Computed values

Compound & Symmetry & Case & Functional & Remark & Result & experiment \\
\hline
Al4Sb3P & P-42m & neutral Sb interstitial, under -1% of biaxial strain in the (001) plane, 32-atom cell & DFT-PBEsol & - & largest shift of a host atom 1.167 Å & - \\
frankdicksonite (barium fluoride) & - & neutral Li interstitial defect (Li_i), 24-atom cell, F-rich & DFT-r2SCAN & doubtful: it includes the strain energy of another functional's geometry & formation energy 2.1 eV & - \\
InGa2PAs2 & P3m1, No. 156 & - & PBE0 & - & calculated smallest direct gap 1.184 eV & - \\
InCu3O2 & R-3m, No. 166 & N on the O site (N_O), 1 in 8 & SevenNet-0 (machine-learned potential) & - & substitution energy 2.8 eV & - \\
Zn3CS & R32, No. 155 & neutral S vacancy (V_S), 30-atom cell, from the pure elements & PET-OMat-S (machine-learned potential) & - & formation energy 2.9 eV & - \\
ZrSiC2 & P3m1 & - & DFT-PBEsol & - & volume 13 Å³ per atom & - \\
rock-salt niobium(IV) carbide & Fm-3m, No. 225 & (0 0 1) facet, 13.4 Å film & DFT-PBE & - & work function 3.7 eV & NbC (Fm-3m): work function 3.8 eV \\
Ga2TeS & - & sheet & DFT-r2SCAN & doubtful & ionization energy 5.7 eV & - \\
GeSiN2O & P2_1, No. 4 & (1 0 0) facet, 19.2 Å film & DFT (LDA) & - & calculated smallest direct gap 3.167 eV & - \\
Al3GaP2As2 & R3m, No. 160 & - & GFN1-xTB (tight binding) & doubtful: the cell and its end members may not have kept one structure & energy of mixing from Al2PAs and Ga2PAs in the R3m structure -18.23 meV/atom & - \\
iron diarsenide & Pnnm, No. 58 & neutral H interstitial defect (H_i), 24-atom cell, As-rich & PET-OMat-S (machine-learned potential) & - & formation energy 0.5 eV & - \\
CoNiAs2 & Pnnm, No. 58 & (0 0 1) facet, 7.2 Å film & CHGNet 0.3.0 (machine-learned potential) & - & surface energy 0.8 J/m² & - \\
zirconium titanate & I4_1/a, No. 88 & (0 0 1) facet, 5.2 Å film & DFT (LDA) & - & surface energy 1.4 J/m² & - \\
BiSbSeTe2 & R3m, No. 160 & atomically thin sheet, 3 layers & r2SCAN+D3(BJ) & doubtful & electron affinity 4.6 eV & - \\
BaZnAsF & P4/nmm, No. 129 & (1 0 0) facet, 8.4 Å film & HSE06@PBE & - & ionization energy 4.0 eV & - \\
AlBCO & P3m1, No. 156 & atomically thin sheet, 1 layer & rev-vdW-DF2 & - & mean distance to the nearest neighbour 1.711 Å; height between the outermost atoms 2.804 Å; lattice constant a 2.833 Å & - \\